Computed values

| Compound | Symmetry | System | Theory | Remark | Result |
|---|---|---|---|---|---|
| gaseous BN | - | name: boron mononitride | PBE0-D3(BJ)//ωB97X-D3(BJ) | not checked against measurements | IE_v 11.51 eV; vertical electron affinity 2.86 eV; VDE of the anion 2.98 eV |
| bare W(110) | - | reaction HfCpCl3 → Hf(C5H5)Cl2* + Cl* (HfCpCl3 = trichloro(cyclopentadienyl)hafnium) at a full inhibitor layer of bis(dimethylamino)dimethylsilane (bound by SiMe2(NMe2)2 → SiC4H12N* + C2H6N*; 1.3 per nm²), 1.48 nm² cell, gas at 10 Pa | transition-state theory on optB88-vdW//r2SCAN+rVV10 | not checked against measurements; the product can fall back, so it assumes a further step that takes 1 s; with estimated vibrations | log10 of the net rate per site in s⁻¹ at 150 °C, for this reaction in the absence of competing ones -21.7; log10 of the net rate per site in s⁻¹ at 250 °C, for this reaction in the absence of competing ones -20.4; log10 of the net rate per site in s⁻¹ at 350 °C, for this reaction in the absence of competing ones -19.5 |
| reaction Cu(P(CH3)3)(acac)* → Cu(P(CH3)3)* + acac* on Cu(111) | - | acac: acetylacetonate | harmonic transition-state theory on rev-vdW-DF2 | this method missed its lab check on barriers | log10(kf/s⁻¹) at 200 °C 9.1; log10(kf/s⁻¹) at 300 °C 9.7; log10(kf/s⁻¹) at 400 °C 10.2; log10(k_rev/s⁻¹) at 300 °C, per site at unit coverages 12.2; log₁₀ of the surface reaction probability per collision from the gas phase at 300 °C 0.0 |
| wurtzite GaN with 16.7% B on the cation sublattice | - | (0001) film at +1% biaxial strain, one quasi-random Ga40B8N48 cell | r2SCAN | the same calculation in r2SCAN+rVV10 missed its lab check | ordinary component of the high-frequency dielectric tensor, E ⊥ c 5.42; ε∞,∥ 5.58 |
| dimerized Si(100)-(2×1) surface saturated with one H atom per dimer atom | - | reaction [C4H9O3P]H* + Ru(EtCp)2 → [C4H9O3P]Ru(EtCp)* + EtCpH (Ru(EtCp)2 = bis(ethylcyclopentadienyl)ruthenium) at a full inhibitor layer of butylphosphonic acid (bound by BuPO3H2 + H* → PC4H10O3* + H2; 5.1 per nm²), 1.18 nm² cell | rev-vdW-DF2//r2SCAN+rVV10 | not checked against measurements; from a constrained structure, not a true saddle | transition-state energy referenced to the reactants at infinite separation 6.26 eV; barrier height measured from the adsorbed state 6.82 eV |
| the second intermediate in the aqueous cleavage of the Ge-O bond of Ge(OH)3-OSiH3 (a cluster model of SiGe's oxide) by two HF | - | 3 further explicit waters, etchant at 1 mol/L, its parts already together, associative path; at this point: adduct | ωB97M-V/SMD//B3LYP-D4 | - | Ge(central)–O(leaving) Wiberg index 0.71; IAO partial charge of the central Ge 1.78 e; leaving-oxygen IAO charge -0.99 e; Ge–F Wiberg index for the newly created bond 0.50 |
| gaseous Ga(py)Cl3 | - | from the crystal with space group P21/c, 4 formula units per primitive cell | rev-vdW-DF2 | - | dipole moment 9.02 D; mean Ga–Cl bond distance 2.166 Å; mean Ga–N bond distance 2.050 Å |
| homogeneous gas reaction in which Ta(CH₃)₃Cl₂ and AlH₃ swap ligands to yield TaH(CH₃)₃Cl and AlH₂Cl | - | - | ωB97M-V//ωB97X-D3(BJ) | not checked against measurements | ΔHr(T = 298 K) 15.9 kJ mol⁻¹; ΔG_rxn (100 °C, 1 bar) 7.3 kJ mol⁻¹; ΔG_rxn (200 °C, 1 bar) 3.9 kJ mol⁻¹; ΔG_rxn (300 °C, 1 bar) 0.4 kJ mol⁻¹; ΔG_rxn (400 °C, 1 bar) -3.3 kJ mol⁻¹ |
| amorphous mixed oxide of indium, gallium and zinc in the atomic proportions 3:1:2 | - | O atom (bonded to 1 In, 1 Ga and 1 Zn; 2.60 Å from the defect) at interstitial H (charge -1; as H on metal; nearest metals Zn at 1.6 Å, Zn at 1.7 Å, Ga at 3.1 Å, In at 3.3 Å and In at 3.3 Å) | r2SCAN | not checked against measurements; a learned potential made the glass; usually not the lowest form at this charge; without the cell's charged background, about 0.2 eV higher per unit of positive charge; with the core hole its sign may differ | initial-state O 1s binding energy relative to the average for oxygen in the defect-free film -0.51 eV; initial-state oxygen 1s core-electron binding energy minus that of the same atom without the defect -0.33 eV |
| fcc Al(111) capped with an ordered single layer of O at one atom per primitive surface unit cell | - | primitive surface cell | LAK + Boltzmann transport | the same calculation in r2SCAN missed its lab check; the layer's order was imposed; the layer has no moiré or disorder to scatter from | 1 - p (0 for a specular surface) 0.741; surface-scattering contribution to the resistivity–thickness product per surface, thick-film limit 7.17 μΩ cm nm |
| Ge(100)-p(2×2) (clean, buckled dimers) | - | N atom (bonded to 2 C, and to Ge of the surface) of intact adsorbed pyridine, coverage 0.78 per nm² | r2SCAN ΔSCF on r2SCAN+rVV10 geometries | not checked against measurements | initial-state part of the N 1s shift (relative to N bonded to 2 C in gaseous pyridine) 3.12 eV |
| α-quartz silica | P3₂21 | complex of substitutional Ge on the Si site and substitutional C on the O site, charge -2, atom: Ge with 3 O at 1.78 to 1.80 Å and 1 C at 1.81 Å, part of the defect | r2SCAN | - | ground-state Bader charge of Ge 2.22 e |
| gas-phase ion-pair formation e⁻ + Fe(dmbd)(CO)2 → Fe(CO)2⁻ + dmbd⁺ + e⁻ | - | dmbd: 2,3-dimethylbutadiene | ωB97M-V//ωB97X-D3(BJ) | not checked against measurements; a ground state's spin is unsure; spin-contaminated | thermochemical threshold Eth(0 K) 9.47 eV |
| 4H-silicon carbide | - | complex of an interstitial N atom and an interstitial H atom, net spin 1 μB at charge +1 and 0 μB at charge 0 | r2SCAN | such energies were too low in their lab check | Eem^vert (e⁻ capture, initial q = +1) 1.83 eV; optical ionization energy (vertical) for hole detrapping from charge +1 0.77 eV |
| the gas-phase dissociative ionization e⁻ + SnF2(OH) → SnF(OH)⁺ + F + 2 e⁻ | - | - | PBE0-D3(BJ)//ωB97X-D3(BJ) | not checked against measurements | thermochemical threshold Eth(0 K) 12.78 eV |
| pristine NiSi(010) in the Pnma setting with b as the smallest lattice parameter | - | C atom (in CH3; bonded to 3 H, and to Si of the surface) of reacted Pt(MeCp)Me3 (split into C8H13Pt (on Si) and CH3 (on Si)), coverage 0.89 per nm² | RPBE ΔSCF on r2SCAN+rVV10 geometries | not checked against measurements; the thin slab distorts; the surface is metastable, as it has a lower form; other products may be lower | ΔEB(C 1s) relative to C bound to 3 H and Pt in Pt(MeCp)Me3 vapor, vacuum-referenced by adding the adsorbate-free surface's work function -1.03 eV |
| β-silicon nitride | - | substitutional Pd on the Si site, in its lowest form at each charge | HSE06 | the spin is unsure; not checked against measurements | relaxation volume (charge state -1, electron reservoir at the VBM) 11.7 Å^3; relaxation volume in charge state -1 with the Fermi level at the conduction band minimum 9.5 Å^3 |
| H-transfer step from adsorbed NH₂NH to the Ir(211) surface, NH₂NH* → NHNH* + H* | - | - | rev-vdW-DF2 | this method missed its lab check | activation energy (Ea) relative to the adsorbed reactant state 0.73 eV |
| Ru(chd)(CO)3 adsorbed on Ru(0001) precovered with 7.5 H per nm² | - | 1.59 nm² cell, chd: 1,3-cyclohexadiene | r2SCAN+rVV10//rev-vdW-DF2 | the same calculation in rev-vdW-DF2 missed its lab check on clean surfaces | adsorption energy E_ads (negative = bound) -4.15 eV; change in adsorption energy relative to the clean surface (positive = weaker binding) 0.24 eV |
| Sc₇Cl₁₂ | R3̄ | - | rev-vdW-DF2 | not checked against measurements; has imaginary modes; its phonons are doubtful; open d shells are described poorly without a U | Gf at 200 °C vs. solid Sc and Cl₂ gas at 1 bar (harmonic) -1.708 eV per atom; Gf at 300 °C vs. solid Sc and Cl₂ gas at 1 bar (harmonic) -1.657 eV per atom; Gf at 400 °C vs. solid Sc and Cl₂ gas at 1 bar (harmonic) -1.606 eV per atom |
| gas-phase dissociative ionization e⁻ + Rh(Me-amd)(CO)2 → Rh(Me-amd)(CO)⁺ + CO + 2 e⁻ | - | Me-amd: N,N'-dimethylacetamidinato | PBE0-D3(BJ)//ωB97X-D3(BJ) | not checked against measurements | thermochemical threshold Eth(0 K) 9.08 eV |
| atomic Ti adlayer on N/Ti-terminated TiN(100) | - | 1.07 nm² cell | rev-vdW-DF2 | - | eΦ at an adsorbate coverage of 0.9 per nm² 3.04 eV; Bader net charge per adsorbed species (mean) at 0.9/nm² 0.73 e; eΦ at an adsorbate coverage of 11.2 per nm² 4.08 eV; Bader net charge per adsorbed species (mean) at 11.2/nm² 0.38 e; eΦ at an adsorbate coverage of 14.0 per nm² 4.04 eV; Bader net charge per adsorbed species (mean) at 14.0/nm² 0.26 e |
| dissociation of adsorbed CCHCHCHC to adsorbed CHCHCHC and C on the Rh(111) surface with atomic nitrogen preadsorbed at a coverage of 4.0 nm⁻² | - | 1.01 nm² cell | harmonic transition-state theory on optB88-vdW//rev-vdW-DF2 | the same calculation in rev-vdW-DF2 missed its lab check on clean surfaces' barriers | log10(kf/s⁻¹) at 200 °C -6.4; log10(kf/s⁻¹) at 300 °C -3.1; log10(kf/s⁻¹) at 400 °C -0.7 |
| amorphous mixed oxide of indium, gallium and zinc in the atomic proportions 2:1:2 | - | O atom (bonded to 1 In, 2 Ga and 1 Zn; to 2 Ga and 1 Zn without the defect; 2.27 Å from the defect) at interstitial H (charge -1; as H on metal; nearest metals Ga at 1.7 Å, In at 1.9 Å, In at 3.0 Å, Ga at 3.0 Å and In at 3.2 Å) | r2SCAN | such values missed their lab check; a learned potential made the glass; usually not the lowest form at this charge | nuclear quadrupole coupling constant C_Q of ¹⁷O -2.13 MHz; electric field gradient asymmetry parameter 0.69 |
| gaseous MoOF2⁻ | - | doublet, anion of: difluorooxomolybdenum | B2GP-PLYP-D3(BJ)//ωB97X-D3(BJ) | - | electronic energy of the S = 3/2 state relative to the S = 1/2 state 0.44 eV |
| amorphous mixed oxide of indium, gallium and zinc in the atomic proportions 4:2:3 | - | O atom (bonded to 3 In and 1 Zn; 2.60 Å from the defect) at interstitial H (charge -1; as H on metal; nearest metals In at 1.8 Å, In at 2.0 Å, Ga at 2.1 Å, In at 2.6 Å and In at 3.5 Å) | HSE06 on r2SCAN geometries | such values missed their lab check; a learned potential made the glass; usually not the lowest form at this charge | nuclear quadrupole coupling constant C_Q of ¹⁷O 2.79 MHz |
| short-circuited metal-insulator-metal stack (metal: Al(111), insulator: wurtzite Al₀.₆₇Sc₀.₃₃N(0001)) | - | 16 cation planes thick, ordered alloy with zigzag chains of the rarer cation, fcc Al strained to fit the film, abrupt single-domain model | TASK on r2SCAN+rVV10 geometries | the same calculation in HSE06 missed its lab check; an electrode reconstructed | electron barrier height for polarization directed away from the interface 1.22 eV; Φn (P pointing toward the interface) 1.47 eV; φBp at the interface where P points from the electrode into the film 2.74 eV; hole barrier Φh at the interface with positive bound polarization charge 2.49 eV |
| amorphous mixed oxide of indium, gallium and zinc in the atomic proportions 5:1:6 | - | O atom (bonded to 2 In and 2 Zn; 3.02 Å from the defect) at an O vacancy (charge +2; the missing O was bonded to 2 In and 2 Zn; nearest metals Zn at 2.3 Å, In at 2.4 Å, Zn at 2.5 Å, In at 2.6 Å and Zn at 3.0 Å) | HSE06 on r2SCAN geometries | such values missed their lab check; a learned potential made the glass | nuclear quadrupole coupling constant C_Q of ¹⁷O 2.01 MHz |
| gas-phase reaction SbH2(NCO) → SbH + HNCO | - | - | ωB97M(2)//PBE0-D3(BJ) | not checked against measurements; the products need a change of spin | ΔH‡ (298 K), one step 204.6 kJ mol⁻¹ |
| electron-attachment-induced cleavage of vapor-phase GeI₂ into neutral GeI and the atomic iodine anion | - | - | r2SCAN-D4//ωB97X-D3(BJ) | not checked against measurements | thermochemical threshold Eth(0 K) -0.27 eV |
| adsorbed MoO₂ on silicon-terminated MoSi₂(101̄1) (hexagonal polymorph) | - | - | detailed balance with unit sticking on rev-vdW-DF2 | this method missed its lab check on binding energies | base-10 logarithm of the desorption rate constant in s⁻¹ at 200 °C -44.3; base-10 logarithm of the desorption rate constant in s⁻¹ at 300 °C -33.3; base-10 logarithm of the desorption rate constant in s⁻¹ at 400 °C -25.6 |
| gas-phase reaction Hf(NMe2)3(OiPr) → Hf(NMe2)3(OH) + propene | - | - | transition-state theory on ωB97M-V//PBE0-D3(BJ) | not checked against measurements | common logarithm of the unimolecular rate coefficient in the high-pressure limit (s⁻¹), 200 °C -16.7; common logarithm of the unimolecular rate coefficient in the high-pressure limit (s⁻¹), 300 °C -11.4; common logarithm of the unimolecular rate coefficient in the high-pressure limit (s⁻¹), 400 °C -7.6 |